DFT results

B2 IrAl
functional: GGA-PBEsol
remark: doubtful
mean Fermi speed: 3.781 10⁵ m/s